Computed values

crystal	symmetry	case	method	remark	result
Rb₂Ag₂ZrSe₂Te₂	C2, monoclinic	neutral rubidium vacancy (V_Rb), 36-atom simulation cell, with respect to the elemental phases	LDA	doubtful: it includes the strain energy of another functional's geometry	formation energy 2.93 eV
pyrite PtN₂	-	manganese substituting for platinum (Mn_Pt), 1/16 substitution	r2SCAN+rVV10	-	substitution energy -1.36 eV
Hg₃Zn₂Se₂Te₃	Cm, monoclinic	(010) surface, d_slab = 6.5 Å	r²SCAN	-	surface energy 0.21 J/m2
HfZr₃Sb₂As₂	P3m1, trigonal	-	OFR2	-	density of states within about 0.4 eV of the Fermi level 0.335 states/eV per atom
MgPb₂Sn₂S₅	R3m, rhombohedral	(112̄0) surface, d_slab = 6.0 Å	r²SCAN	-	electron affinity 3.81 eV
MgPd₁₄In	P4/mmm, tetragonal	neutral boron interstitial defect (Bᵢ), cell size N_atoms = 32	HSE	-	density of states within about 0.4 eV of the Fermi level 0.687 states/eV per atom
MgMn₂F₆	R3̄, rhombohedral	(0001) surface, d_slab = 5.1 Å	r2SCAN+rVV10	-	ionization potential 6.39 eV
CuSnSb2	I-42d	-	GGA-PBEsol	-	volume 29.0 Å³/atom